Simulation summary

Task: estimate the r²SCAN+rVV10 result for Sr$_{5}$Si$_{2}$P$_{6}$ (space group Pbam, no. 55).
Answer: RMS atomic displacement (Sr, a axis, 298 K) 0.096 Å, b-axis RMS displacement of Sr at 298 K 0.096 Å, root mean square atomic displacement (Sr, ∥ c, 298 K) 0.097 Å, RMS atomic displacement (Si, a axis, 298 K) 0.083 Å, b-axis RMS displacement of Si at 298 K 0.084 Å and root mean square atomic displacement (Si, ∥ c, 298 K) 0.087 Å

Q: What does DFT-r2SCAN give for ordered Mg$_{0.5}$Hg$_{0.5}$S (space group Cm, no. 8)?
A: The RMS atomic displacement (Mg, a axis, 298 K) is 0.138 Å, the b-axis RMS displacement of Mg at 298 K is 0.125 Å, the root mean square atomic displacement (Mg, ∥ c, 298 K) is 0.140 Å, the RMS atomic displacement (Hg, a axis, 298 K) is 0.181 Å, the b-axis RMS displacement of Hg at 298 K is 0.171 Å and the root mean square atomic displacement (Hg, ∥ c, 298 K) is 0.185 Å.

Q: What does DFT-r2SCAN give for ZnGe(PO$_{4}$)$_{2}$ (space group C2/m, no. 12)?
A: The RMS atomic displacement (Zn, a axis, 298 K) is 0.082 Å, the b-axis RMS displacement of Zn at 298 K is 0.177 Å, the root mean square atomic displacement (Zn, ∥ c, 298 K) is 0.108 Å, the RMS atomic displacement (Ge, a axis, 298 K) is 0.059 Å, the b-axis RMS displacement of Ge at 298 K is 0.062 Å and the root mean square atomic displacement (Ge, ∥ c, 298 K) is 0.065 Å.

Task: estimate the DFT-r2SCAN result for YAgW$_{2}$O$_{8}$ (space group P2/c, no. 13).
Answer: RMS atomic displacement (Ag, a axis, 298 K) 0.099 Å, b-axis RMS displacement of Ag at 298 K 0.128 Å, root mean square atomic displacement (Ag, ∥ c, 298 K) 0.109 Å, RMS atomic displacement (Y, a axis, 298 K) 0.103 Å, b-axis RMS displacement of Y at 298 K 0.096 Å and root mean square atomic displacement (Y, ∥ c, 298 K) 0.102 Å

Q: What does DFT-r2SCAN give for MnFe$_{4}$SiB$_{2}$ (space group I4/mcm, no. 140)?
A: The root mean square atomic displacement (B, ∥ c, 298 K) is 0.072 Å and the rms displacement of B perpendicular to c at 298 K is 0.066 Å.

Q: What does r²SCAN+U give for BiFe(BO3)2 (space group R-3)?
A: The root mean square atomic displacement (O, ∥ c, 298 K) is 0.104 Å and the rms displacement of O perpendicular to c at 298 K is 0.079 Å.

Task: estimate the DFT-r2SCAN result for BaCa$_{2}$In$_{6}$O$_{12}$ (space group P-6, no. 174).
Answer: root mean square atomic displacement (Ba, ∥ c, 298 K) 0.084 Å, rms displacement of Ba perpendicular to c at 298 K 0.095 Å, root mean square atomic displacement (Ca, ∥ c, 298 K) 0.071 Å, rms displacement of Ca perpendicular to c at 298 K 0.082 Å, root mean square atomic displacement (In, ∥ c, 298 K) 0.061 Å and rms displacement of In perpendicular to c at 298 K 0.066 Å

Task: estimate the DFT-r2SCAN result for FeAsP (space group P21/c).
Answer: RMS atomic displacement (Fe, a axis, 298 K) 0.050 Å, b-axis RMS displacement of Fe at 298 K 0.051 Å, root mean square atomic displacement (Fe, ∥ c, 298 K) 0.051 Å, RMS atomic displacement (As, a axis, 298 K) 0.061 Å, b-axis RMS displacement of As at 298 K 0.055 Å and root mean square atomic displacement (As, ∥ c, 298 K) 0.054 Å

Task: estimate the DFT-r2SCAN result for Ca$_{3}$GaAs$_{3}$ (space group Pnma, no. 62).
Answer: RMS atomic displacement (Ca, a axis, 298 K) 0.104 Å, b-axis RMS displacement of Ca at 298 K 0.101 Å, root mean square atomic displacement (Ca, ∥ c, 298 K) 0.107 Å, RMS atomic displacement (Ga, a axis, 298 K) 0.096 Å, b-axis RMS displacement of Ga at 298 K 0.091 Å and root mean square atomic displacement (Ga, ∥ c, 298 K) 0.096 Å

Task: estimate the r²SCAN+rVV10 result for ordered WTe$_{1.5}$Se$_{0.5}$ (space group Pm, no. 6).
Answer: RMS atomic displacement (W, a axis, 298 K) 0.062 Å, b-axis RMS displacement of W at 298 K 0.074 Å, root mean square atomic displacement (W, ∥ c, 298 K) 0.089 Å, RMS atomic displacement (Te, a axis, 298 K) 0.079 Å, b-axis RMS displacement of Te at 298 K 0.080 Å and root mean square atomic displacement (Te, ∥ c, 298 K) 0.095 Å

Task: estimate the DFT-r2SCAN result for yttrium pentaphosphate (YP$_{5}$O$_{14}$) (space group C2/c, no. 15).
Answer: RMS atomic displacement (Y, a axis, 298 K) 0.074 Å, b-axis RMS displacement of Y at 298 K 0.073 Å, root mean square atomic displacement (Y, ∥ c, 298 K) 0.072 Å, RMS atomic displacement (P, a axis, 298 K) 0.075 Å, b-axis RMS displacement of P at 298 K 0.080 Å and root mean square atomic displacement (P, ∥ c, 298 K) 0.078 Å

Q: What does DFT-r2SCAN give for LaOS (space group Cmce, no. 64)?
A: The RMS atomic displacement (S, a axis, 298 K) is 0.097 Å, the b-axis RMS displacement of S at 298 K is 0.100 Å and the root mean square atomic displacement (S, ∥ c, 298 K) is 0.101 Å.